{"formula": "amorphous In-Ga-Zn oxide (In:Ga:Zn = 2:1:3)", "case": "In atom (neighbours O at 2.11, 2.13, 2.17, 2.17, 2.21 and 2.24 Å; nearest metal Ga at 2.92 Å), defect-free, quenched sample 3", "xc": "r2SCAN ΔSCF", "remark": "not checked against measurements; a learned potential made the glass", "In 3d core-level shift (CLS) from the mean In binding energy in the pristine film [eV]": -0.10}